DFT results

compound, method, remark, thermochemical threshold E_th(0 K) [eV]
gas-phase dissociative ionization e⁻ + PdMe2 → PdMe + CH3⁺ + 2 e⁻, B2GP-PLYP-D3(BJ)//ωB97X-D3(BJ), not checked against measurements, 12.03